First-principles data

Formula & Space group & Case & Theory & Remark & Result \\
\hline
Mn-Ir compound Mn3Ir & P6_3/mmc & (0001) surface plane, 4.0 Å film & GGA-PBEsol & doubtful & density of states within about 0.2 eV of the Fermi level 1.106 states/eV per atom \\
yavapaiite-type BaSnP2O8 & - & silicon-on-phosphorus substitution, 12.5% Si & AM05 & - & net spin moment of the cell 0.991 μB; largest spin moment on one atom 0.436 μB \\
Zn6S2Se3Te & Pm & neutral interstitial selenium, 24-atom cell & r²SCAN & - & largest shift of a host atom 1.135 Å \\
ordered NbW0.5Mo0.5Se4 & Pmm2 & chlorine-on-selenium substitution (site 2 of 4), 1 in 16 & DFT-LDA & doubtful: it includes the strain energy of another functional's geometry & substitution energy -1.54 eV \\